* hydroxylated m-HfO2(-111) with terminal and bridging OH coverages of 2.3 and 2.3 nm⁻², surface Hf atom (bonded to 6 O, and to O of the adsorbate; 1.8 Å below the adsorbate-free surface's top heavy atom; one of 2 alike) beside reacted acetic acid (split into C2H3O2 (on Hf) and H (on O)), coverage 0.76 per nm²: r2SCAN ΔSCF on r2SCAN+rVV10 geometries (remark: its lab check passed, but had no case like this; its calibration, in a metal, may not carry over; other products may be lower; less sure for a transition metal in a compound) Hf 4f7/2 XPS binding energy referred to the vacuum level of the surface before adsorption and calibrated to a single measured peak 21.45 eV